First-principles data

Ag5Cu3 in C2/m, (100) surface, 13.5 Å film by DFT (PBEsol) -> work function 4.4 eV
Cs3Rb2AuBi2 in R-3m by BEEF-vdW -> formation energy -0.4 eV per atom
TiNbMo in P3m1 by PET-OMAD-S (machine-learned potential) -> formation energy -0.1 eV per atom
YPdGa in No. 62, (001) facet, 3.8 Å thick layer by HSE06 hybrid DFT (remark: doubtful: it includes the strain energy of another functional's geometry) -> surface energy 1.3 J/m²